First-principles data

Within r2SCAN+rVV10, AgCuZnAlSe4 (space group I-4) is found to have a formation energy of -0.56 eV per atom.
Within r2SCAN+rVV10, Ba9AgCd4Sb9 (space group Pmc2_1, #26) is found to have a formation energy of -1.04 eV per atom.
Hg3IrO6 (space group R-3, #148) was studied in r²SCAN, where its formation energy equals -0.47 eV per atom.
Within r2SCAN+rVV10, ZnTaWN3 (space group R3m) is found to have a formation energy of -0.79 eV per atom.
Within r2SCAN+rVV10, NbO2 (space group C2/m, #12) is found to have a formation energy of -2.83 eV per atom. In experiments on NbO2 (I41/a), the formation enthalpy is -194 kcal/mol (298 K).
GaV3O6F2 (space group Pmm2, #25) was studied in r2SCAN+U, where its formation energy equals -2.57 eV per atom.
Within r²SCAN, NiTiTe2 (space group P-3m1, #164) (no spin) is found to have a formation energy of -0.48 eV per atom.
TaNb3C4 (space group Pm-3m, #221) was studied in r²SCAN, where its formation energy equals -0.65 eV per atom.
Within r²SCAN, KB3Se5 (space group Pna21) is found to have a formation energy of -0.41 eV per atom.
Cu12Be3Si4 (space group I-43d) was studied in r²SCAN, where its formation energy equals -0.06 eV per atom.
MgZnS2 (space group P-4m2) was studied in r²SCAN, where its formation energy equals -1.30 eV per atom.
Within r²SCAN, ScTeS (space group P-1, #2) is found to have a formation energy of -1.49 eV per atom.
Within r²SCAN, Hf2Co17 (space group R-3m) is found to have a formation energy of -0.07 eV per atom.
PtSi2O5 (space group Pnma, #62) was studied in HSE06, where its formation energy equals -2.15 eV per atom.
Within r2SCAN+rVV10, HgZnSn2P4 (space group I-42m, #121) is found to have a formation energy of -0.13 eV per atom.
Within r²SCAN, Li2B4O7 (space group I4_1cd, #110) is found to have a formation energy of -2.59 eV per atom. Experiment gives it a formation enthalpy of -803.6 kcal/mol (polycrystal, 298 K, solution calorimetry).
Tl5SrTiVS8 (space group P21) was studied in r2SCAN+rVV10, where its formation energy equals -1.03 eV per atom.
Within HSE06, TlIn(PO4)F (space group Pna2_1, #33) is found to have a formation energy of -2.08 eV per atom.
Within r2SCAN+rVV10, ThHf8Se18 (space group R-3m, #166) is found to have a formation energy of -1.56 eV per atom.
Within r²SCAN, Ta5B12 (space group R-3m) is found to have a formation energy of -0.71 eV per atom.
BePd2S3 (space group I-4m2) was studied in r²SCAN, where its formation energy equals -0.70 eV per atom.
Within PBEsol, Ti5Si2P2 (space group Cmce, #64) is found to have a formation energy of -1.10 eV per atom.
Within r²SCAN, BeB2O4 (space group I-42d, #122) is found to have a formation energy of -2.58 eV per atom.
Pb3Te2Se (space group P-3m1, #164) was studied in r2SCAN+rVV10, where its formation energy equals -0.54 eV per atom.